Computed values

TaRuCoGa in F-43m, cubic, +1% (111) biaxial strain
functional: GGA-PBEsol
cell length a: 6.049 Å
ρ: 12.32 g cm⁻³
mean distance to the closest neighbouring atom: 2.583 Å
min. Co–1NN distance: 2.574 Å
longest Co bond length in the first coordination shell: 2.634 Å
(111) out-of-plane strain: -0.799 %

NaHgPbSb in F-43m
functional: r²SCAN
cell length a: 7.696 Å
ρ: 8.050 g cm⁻³
mean distance to the closest neighbouring atom: 3.333 Å